DFT results

| Crystal | Space group | Case | Functional | Remark | Result |
|---|---|---|---|---|---|
| MoW2O9 | P-3m1, #164 | under uniaxial strain of +3% in the [0001] direction | r2SCAN | - | atomic volume 13.9 Å^3/atom |
| Zn6YLiP5 | I4mm, #107 | 1.5 GPa | PBE+D3(BJ) | - | volume strain εV -2.885 % |
| Re2Nb2Se7Te | Pm, #6 | (001) biaxial strain, ε∥ = +3%, ε⊥ = 0 | optB88-vdW | - | average DOS within approximately ±0.4 eV of the Fermi level 0.604 states/eV per atom |
| TiMg4N4 | P-43m, #215 | keeping the Mg4ZrN4 lattice | revPBE | - | computed band gap 2.21 eV |
| NbCrS4 | P-6m2, #187 | - | rVV10 | doubtful | elastic stiffness constant C33 57.83 GPa; elastic stiffness constant C44 7.95 GPa; ν_VRH 0.290 |
| AlAg | P-6m2, #187 | - | AM05 | - | average DOS within approximately ±0.2 eV of the Fermi level 0.237 states/eV per atom; Fermi-surface average of vF 9.967 10⁵ m/s |
| Mo3TiS8 | P-6m2, #187 | (0001) in-plane biaxial strain of -1% | rev-vdW-DF2 | - | ΔE vs. the undeformed cell 2.920 meV atom⁻¹; avg. in-plane stress (+ = tension) -2.641 GPa |
| HgZn3Te4 | Amm2, #38 | Imm2-ordered | PBEsol | - | energy relative to the ordered P-43m structure 4.179 meV atom⁻¹ |